Calculated properties

TiWO5 in I4mm
functional: vdW-DF-cx
remark: doubtful
me*: 0.36 mₑ

Ti2CSi in R-3m
functional: PBEsol
formation energy per atom: -0.79 eV per atom

AgLiClBr in P4/mmm, no. 123, -1.2% biaxial strain in the (100) plane
functional: MACE-MPA-0 (machine-learned potential)
lowest optical phonon frequency at Γ (imaginary shown as negative): -149.9 1/cm

WTaS4, atomically thin sheet
functional: PBEsol
work function: 5.88 eV